TASK run on S_O near the a-HfO2/monolayer WS2 interface, within a-HfO2, 0.7 Å beyond interface 1, first shell of 2 Hf (remark: one site in one model; not converged with the cell's size; the same calculation in HSE06 missed its lab check) finished: transition level above valence band of monolayer WS2 (+2/0) = 0.79 eV